| compound | space group | theory | r2SCAN phonon-limited temperature coefficient of resistivity α at 300 K with any correction for spin-orbit coupling [% per K] |
|---|---|---|---|
| Ta₂Cr₃Si | P6₃/mmc | Ziman's formula (on r2SCAN's electron-phonon coupling, with PBEsol's spin-orbit correction) | 0.403 |
| Ta₂NbC₃ | Immm | Ziman's formula (on r2SCAN's electron-phonon coupling, with PBEsol's spin-orbit correction) | 0.392 |
| TaVGeC | P3̄m1 | Ziman's formula (on r2SCAN's electron-phonon coupling, with PBEsol's spin-orbit correction) | 0.421 |
| AuInAl | P4/nmm | Ziman's formula (on r2SCAN's electron-phonon coupling, with PBEsol's spin-orbit correction) | 0.362 |
| ScHf₃Si₄ | Pm | Ziman's formula (on r2SCAN's electron-phonon coupling, with PBEsol's spin-orbit correction) | 0.395 |
| PaPd₁₂In₃ | P4/mmm | Ziman's formula (on r2SCAN's electron-phonon coupling, with PBEsol's spin-orbit correction) | 0.350 |
| ZrAuGa | P6̄m2 | Ziman's formula (on r2SCAN's electron-phonon coupling, with PBEsol's spin-orbit correction) | 0.352 |
| HfTe3 | P21/m | Ziman's formula (on r2SCAN's electron-phonon coupling, with PBEsol's spin-orbit correction) | 0.346 |